Computed values

We ran PBEsol on Pd3Ni3Ge2Si (Pm) and found that its volume per atom is 13.1 Å³/atom.